Zn3Se2S [Cc] by HSE06 with spin-orbit coupling where it matters, at 300 K => density-of-states mass of the electrons in HSE06 0.16 mₑ